Computed values

r2SCAN on r2SCAN+rVV10 geometries predicts that a C atom (bonded to 3 H and N; one of 6 alike) of intact adsorbed HfCp(NMe2)3 on bare monoclinic HfO2(001) (coverage 0.95 per nm²) (remark: the surface is metastable, as it has a lower form; partly dissociated, with a bond stretched by over 18%; a bond of the surface opens) has a Q_Bader of C (ground state) of 0.41 e, a q_Bader(C) with the core hole (hole charge included) of -0.73 e, a Bader electrons gained by the adsorbate upon core-hole creation (overestimates the charge transfer) of 0.18 and a peak-to-peak variation of the initial-state carbon 1s shift among like atoms of 1.06 eV.
HISS gives the complex formed by a phosphorus-on-silicon substitution and a vacant nitrogen site (P_Si–Va_N) in β-Si₃N₄ (3-coordinate N site, mean N–Si bond length 1.74 Å, spin-only moments 0 μB (charge -2) and 1 μB (charge -3)) (remark: a lower electronic state was found; it has rearranged away from the named sites; such values missed their lab check) a FWHM at 0 K of the luminescence from hole capture by a centre of charge -3 of 0.44 eV.
PBEsol gives Sr/Si co-doped rocksalt AlN with 4.17% Sr and 4.17% Si on the cation sites (σ = 0, single SQS configuration, Al₄₄Sr₂Si₂N₄₈) (remark: the same calculation in r2SCAN+rVV10 missed its lab check) a total energy relative to the wurtzite structure of 316.4 meV per formula unit.
RPBE//rev-vdW-DF2 gives CH₃C(C)CH₂* on Al-terminated D0₂₃ (tI16) ZrAl₃(110) (remark: the same calculation in rev-vdW-DF2 missed its lab check) an energy of formation from CH₄(g) and H₂(g) of 5.06 eV.
PW6B95-D3(BJ)//ωB97X-D3(BJ) gives the product complex of the gas-phase abstraction WCl6 + GeH3 → WCl5 + GeH3Cl (doublet) (remark: not checked against measurements; strong spin-orbit coupling is left out) a ΔH(298 K) relative to separated reactants of -217.4 kJ/mol.
optB88-vdW//rev-vdW-DF2 gives the reaction Al(CH2CHCH2)I* → AlI* + CH2CHCH2* on Al-terminated Ni2Al3(10-11) (remark: this method puts whole depositions too far uphill) a ΔE_rxn (species adsorbed separately) of -0.31 eV.
r2SCAN ΔSCF on r2SCAN+rVV10 geometries gives a C atom (in C12H33HfN4, which has no bond to the surface; bonded to 3 H and N; C-N 1.45 Å; one of 3 alike) of reacted Hf(NEtMe)4 (turned into C12H33HfN4 (with H from the slab, with no bond to the surface)) on Ru(0001)-(1×1)-H with H in all fcc hollows (coverage 0.63 × 10¹⁴ cm⁻²) (remark: not checked against measurements; other products may be lower; the hole is probably overscreened in this small cell; a charge-transfer final state, so the main line may lie higher) a core-level C 1s binding-energy shift (relative to C bonded to 3 H and N in gaseous Hf(NEtMe)4, a mean over 4 such atoms, after adding the adsorbate-free surface's work function) of 1.36 eV and a final-state (screening) part of the C 1s shift (relative to C bonded to 3 H and N in gaseous Hf(NEtMe)4, a mean over 4 such atoms, after adding the adsorbate-free surface's work function) of -0.65 eV.
HSE06 gives the complex formed by a hafnium-on-gallium substitution and a zinc-on-gallium substitution (Hf_Ga–Zn_Ga) in monoclinic Ga₂O₃ (charge +1, spin 1/2, on the Ga site with 4 O at a mean 1.84 Å and the Ga site with 6 O at a mean 2.00 Å, about C1 symmetry, nucleus: Ga with 4 O at 1.83 to 1.88 Å, 3.26 Å from the atom with the most spin) (remark: the isotropic part lacks core polarization) a smallest-magnitude principal value of the ⁶⁹Ga hyperfine tensor of -29.3 MHz, an intermediate-magnitude principal value of the ⁶⁹Ga hyperfine tensor of -30.4 MHz and a principal value of A(⁶⁹Ga) with the greatest magnitude of -31.2 MHz.
r2SCAN on r2SCAN+rVV10 geometries predicts that the reaction Si-H + HBr → Si-Br + H2 of one molecule with one Si-H bond in silicon-rich amorphous SiN:H containing 13 at.% hydrogen (modeled as Si₅₂N₅₆H₁₆) (minimum over the sampled bonds of this type) (remark: the same calculation in r2SCAN+rVV10 missed its lab check on reaction energies; the glass is a bond-switching model) has a ΔEr (free gas + empty glass → reacted glass + free gaseous byproduct, < 0 if favorable) of -1.12 eV.
BEEF-vdW + harmonic transition-state theory on rescaled rev-vdW-DF2 geometries and vibrations predicts that B penetration into stepped Ir(211) (1.4 × 10¹⁴ B atoms/cm², migration from the most favorable site no deeper than 2.15 Å to the most favorable one 2.15–4.3 Å deep) (remark: not checked against measurements) has a common logarithm of the first-order rate constant (s⁻¹) at 200 °C of -12.1, a common logarithm of the first-order rate constant (s⁻¹) at 300 °C of -7.7 and a common logarithm of the first-order rate constant (s⁻¹) at 400 °C of -4.6.
DD-RSH-CAM gives a phosphorus-on-oxygen substitution (P_O) in rhombohedral TiBaO₃ (remark: this charge state isn't settled) a closest phosphorus–titanium distance, charge state -1 of 2.24 Å and a distance of the P atom from the lattice site, charge -1 of 0.07 Å.
PBE0-D3(BJ)//ωB97X-D3(BJ) predicts that the gas-phase ligand exchange Rh(C2H4)2(acac) + GeH4 → RhH(C2H4)2 + GeH3OC(CH3)(CHC(CH3)(O)) (acac: acetylacetonate) (remark: not checked against measurements) has a ΔrH(298 K) of 147.8 kJ/mol.